PtGa (001) in P2<sub>1</sub>3 (9.9 Å slab) was studied in DFT (LDA) (remark: doubtful: it includes the strain energy of another functional's geometry), where its surface energy σ equals 1.38 J/m².
CoNiGeSi (100) in P2<sub>1</sub> (4.6 Å slab) was studied in WC (remark: doubtful: it includes the strain energy of another functional's geometry), where its surface energy σ equals 1.21 J/m².
Within DFT (LDA), MoSi<sub>2</sub>C<sub>3</sub> (010) in Imm2 (19.3 Å slab) (remark: doubtful: it includes the strain energy of another functional's geometry) is found to have a surface energy σ of 1.70 J/m².
Within DFT (LDA), MgZnO<sub>2</sub> (110) in P4/mmm (6.4 Å slab) (remark: doubtful: it includes the strain energy of another functional's geometry) is found to have a surface energy σ of 1.08 J/m².
CoPt<sub>2</sub>Ni<sub>2</sub> (010) in Imm2 (5.4 Å slab) was studied in DFT-r2SCAN (remark: doubtful: it includes the strain energy of another functional's geometry), where its surface energy σ equals 2.19 J/m².
Within revTPSS, the (110) surface of CuBS2 in I-42d (3.5 Å film) (remark: doubtful: it includes the strain energy of another functional's geometry) is found to have a surface energy σ of 0.15 J/m².
Al<sub>3</sub>P<sub>2</sub>As (11-20) in P3m1 (9.8 Å slab) was studied in PBE+D3 (remark: doubtful: it includes the strain energy of another functional's geometry), where its surface energy σ equals 1.06 J/m².
Within PW91, β-MnO<sub>2</sub> (001) in P4<sub>2</sub>/mnm (7.1 Å slab) (remark: not the ground state; doubtful: it includes the strain energy of another functional's geometry) is found to have a surface energy σ of 1.92 J/m².
Within DFT-r2SCAN, the (100) surface of CoCuGe2 in Pmn21 (3.5 Å film) is found to have a surface energy σ of 1.24 J/m².
wurtzite GaP (11-20) (5.7 Å slab) was studied in PET-OMAD-S (machine-learned potential), where its surface energy σ equals 0.83 J/m². In the lab, GaP (F-43m) shows a surface energy of 2 J/m² (single crystal, (111) face, indentation bend fracture).
Within DFT-PBE, Hf<sub>2</sub>NbN<sub>3</sub> (10-10) in P-3m1 (5.5 Å slab) is found to have a surface energy σ of 2.37 J/m².
BiSeI (010) in Pnma (4.2 Å slab) was studied in DFT-PBE, where its surface energy σ equals 0.15 J/m².
TiMo<sub>4</sub> (110) in I4/m (15.0 Å slab) was studied in PET-OMat-S (machine-learned potential), where its surface energy σ equals 3.07 J/m².
Within DFT-PBE, NaTl (001) in Fd-3m (7.5 Å slab) (remark: doubtful: it includes the strain energy of another functional's geometry) is found to have a surface energy σ of 0.35 J/m².
The (010) surface of CaAg in Cmcm (11.4 Å film) was studied in PET-MAD-S 1.6 (machine-learned potential), where its surface energy σ equals 0.55 J/m².
Within DFT-r2SCAN, the (0001) surface of A-type Y2O3 in P-3m1 (11.6 Å film) is found to have a surface energy σ of 0.91 J/m². When Y2O3 (cubic, Ia-3) is measured, the mean surface energy is 1.66 J/m² (surface enthalpy).
Within DFT-PBEsol, CuPt-ordered InAlP<sub>2</sub> (11-20) (4.0 Å slab) is found to have a surface energy σ of 0.66 J/m².
The (110) surface of TiMoRe2 in Fm-3m (11.0 Å film) was studied in PET-OMat-S (machine-learned potential), where its surface energy σ equals 2.92 J/m².
MoPt2-type VPt<sub>2</sub> (010) (9.5 Å slab) was studied in PET-OMat-S (machine-learned potential), where its surface energy σ equals 2.54 J/m².
HfTiSi<sub>2</sub> (010) in P2<sub>1</sub>/m (3.7 Å slab) was studied in DFT-r2SCAN (remark: doubtful: it includes the strain energy of another functional's geometry), where its surface energy σ equals 2.00 J/m².
Within DFT-PBE, the (001) surface of rock-salt MnO in Fm-3m (8.9 Å film) (remark: not the ground state) is found to have a surface energy σ of 0.51 J/m².
Within SevenNet-l3i5 (machine-learned potential), Fe<sub>2</sub>CoPt (001) in Cmcm (6.1 Å slab) is found to have a surface energy σ of 2.18 J/m².
Within MACE-MPA-0 (machine-learned potential), the (001) surface of HfNbO4 in P21/c (8.0 Å film) is found to have a surface energy σ of 0.95 J/m².
Within EAM (force field), Mg<sub>3</sub>Cu<sub>5</sub> (010) in Amm2 (17.9 Å slab) is found to have a surface energy σ of 1.27 J/m².
Lu<sub>2</sub>S<sub>3</sub> (0001) in R-3c (12.0 Å slab) was studied in r2SCAN+rVV10 (remark: doubtful: it includes the strain energy of another functional's geometry), where its surface energy σ equals 0.48 J/m².
Within PET-OMAD-S+D3(BJ) (machine-learned potential), TiSiC<sub>2</sub> (11-20) in P3m1 (6.4 Å slab) is found to have a surface energy σ of 2.55 J/m².
The (100) surface of Cs2S3 in Cmc21 (15.1 Å film) was studied in PET-MAD-S 1.6 (machine-learned potential), where its surface energy σ equals 0.20 J/m².
HfTiO<sub>4</sub> (100) in P-42<sub>1</sub>m (7.1 Å slab) was studied in MACE-MPA-0 (machine-learned potential), where its surface energy σ equals 0.86 J/m².
ferroelectric orthorhombic ZrO<sub>2</sub> (100) (7.9 Å slab) was studied in DFT-PBEsol (remark: doubtful: the cells may differ in a second way, such as a distortion that only some of them made, so their differences needn't come from the stated change), where its surface energy σ equals 1.36 J/m². Experimentally, ZrO2 (amorphous) has a mean surface energy of 0.7 J/m² (surface enthalpy, derived from calorimetric data).
Within DFT-PBEsol, MgSn<sub>2</sub>O<sub>5</sub> (001) in Cmcm (5.1 Å slab) is found to have a surface energy σ of 1.93 J/m².
The (110) surface of chalcopyrite CuAlS2 in I-42d (9.4 Å film) was studied in MACE-MPA-0 (machine-learned potential), where its surface energy σ equals 0.51 J/m².
The (110) surface of TiNbSi4 in F222 (6.2 Å film) was studied in DFT-PBE (remark: doubtful: it includes the strain energy of another functional's geometry), where its surface energy σ equals 2.50 J/m².